Calculated properties

stannite Cu2CdSiTe4, (110) surface plane, outermost layer a half-occupied layer of Cu, subsurface Te, from the bulk band edges by HSE06 -> ionization energy 5.43 eV
Cs3AlP2 (No. 14), (100) surface plane, outermost layer Cs, subsurface Cs and P, from the bulk band edges by HSE06 -> ionization energy 2.35 eV
thenardite-type Ag2SO4, (001) surface plane, outermost layer 2 O, subsurface Ag2S, from the bulk band edges by r²SCAN -> ionization energy 6.25 eV
BaLaCuS3 (Pnma), (100) surface, ending in Ba over S, LaS, Cu and S, from the bulk band edges by HSE06 -> ionization energy 2.89 eV
Ba3P2 (No. 122), (110) surface plane, outermost layer a half-occupied layer of Ba, subsurface Ba2P2, P, Ba, 2 P, Ba, P, Ba2P2, 6 Ba and Ba2P2, from the bulk band edges by HSE06 -> ionization energy 2.72 eV
AgNi(SO4)2 (No. 2), (10-2) surface plane, outermost layer O, subsurface O, from the bulk band edges by r²SCAN -> ionization energy 7.64 eV
LuWO4Cl (P-1), (010) surface, ending in Cl over O, from the bulk band edges by HSE06 -> ionization energy 9.10 eV
Ba3HfSn2O9 (No. 164), (01-12) surface plane, outermost layer a half-occupied layer of O, subsurface BaSnO, 2 O and BaHfO, from the bulk band edges by r²SCAN -> ionization energy 6.00 eV
La2MoN4 (No. 14), (010) surface plane, outermost layer N, subsurface La and LaN2, from the bulk band edges by HSE06 -> ionization energy 3.94 eV
monoclinic K2SnCl6, (10-2) surface plane, outermost layer Cl, subsurface KCl, from the bulk band edges by HSE06 -> ionization energy 8.04 eV
CdZn3O4 (Pmn21), (100) surface, ending in CdZnO2 over O, from the bulk band edges by r²SCAN -> ionization energy 5.67 eV
zincblende ZnO, (110) surface plane, outermost layer ZnO, subsurface ZnO, from the bulk band edges by r²SCAN -> ionization energy 6.12 eV; vs expt.: ZnO (P63mc): ionisation energy = 7.82 eV (photoemission threshold)
LaCuO2 (P63/mmc), (10-10) surface, ending in CuO2 over 2 La, from the bulk band edges by r²SCAN -> ionization energy 4.88 eV
MnSiO3 (P21/c), (010) surface, ending in MnO2 over Mn, from the bulk band edges by HSE06 -> ionization energy 6.57 eV
T2-MgAl2C2, (10-11) surface plane, outermost layer Al, subsurface C, from the bulk band edges by r²SCAN -> ionization energy 3.66 eV
Ba2SeS (No. 166), (10-14) surface plane, outermost layer Ba2SeS, subsurface Ba2SeS, from the bulk band edges by HSE06 -> ionization energy 4.87 eV
Sr3CuIrO6 (No. 15), (110) surface plane, outermost layer O, subsurface Sr, from the bulk band edges by r²SCAN -> ionization energy 3.44 eV
As2Se3 (No. 62), (201) surface plane, outermost layer Se, subsurface As3Se3, from the bulk band edges by r2SCAN+rVV10 -> ionization energy 5.37 eV
goethite (FeO(OH)) (Pnma), (001) surface, ending in H over half a plane of O, half a plane of O and Fe, from the bulk band edges by r2SCAN+U -> ionization energy 7.10 eV
CdZnS2 (No. 8), (010) surface plane, outermost layer CdZnS2, subsurface CdZnS2, from the bulk band edges by HSE06 -> ionization energy 6.63 eV
Cu2HgGeTeS3 (No. 8), (110) surface plane, outermost layer a half-occupied layer of Hg, subsurface Te, from the bulk band edges by r²SCAN -> ionization energy 4.46 eV
foordite (SnNb2O6), (110) surface plane, outermost layer O, subsurface Sn, a half-occupied layer of O, Nb, 2 O and O, from the bulk band edges by HSE06 -> ionization energy 6.01 eV
Ca2Mg2As3 (No. 12), (100) surface plane, outermost layer Ca, subsurface As, from the bulk band edges by HSE06 -> ionization energy 2.53 eV
Sr2CdWO6 (P21/c), (001) surface, ending in O over 2 Sr, from the bulk band edges by HSE06 -> ionization energy 5.30 eV
Bi6WO12 (No. 148), (11-20) surface plane, outermost layer Bi, subsurface O and BiO, from the bulk band edges by r²SCAN -> ionization energy 4.78 eV
C18H20Cu2I2N2O4S2 (No. 2), (01-2) surface plane, outermost layer H, subsurface H, O, C, H, H, HI, CH, H, C2OH and CNS, from the bulk band edges by HSE06 -> ionization energy 5.38 eV
α-PbO2-type ZnF2, (001) surface plane, outermost layer F, subsurface Zn, from the bulk band edges by HSE06 -> ionization energy 10.21 eV
ZnGeAsP (No. 24), (001) surface plane, outermost layer a half-occupied layer of As, subsurface ZnGe, from the bulk band edges by HSE06 -> ionization energy 5.49 eV
MgNiO2 (No. 123), (110) surface plane, outermost layer MgNiO2, subsurface MgNiO2, from the bulk band edges by HSE06 -> ionization energy 5.70 eV
BaGeSi3O9 (No. 188), (11-20) surface plane, outermost layer a half-occupied layer of Si2O6, subsurface Si, from the bulk band edges by HSE06 -> ionization energy 9.36 eV
BaAg2Te2 (No. 62), (210) surface plane, outermost layer 2 Ag, subsurface Ba, from the bulk band edges by r2SCAN+rVV10 -> ionization energy 4.20 eV
PdSe2O5 (No. 15), (310) surface plane, outermost layer Se (out of SeO2), subsurface 2 O, O, 2 O (out of SeO2) and Pd2Se2, from the bulk band edges by r2SCAN+rVV10 -> ionization energy 5.40 eV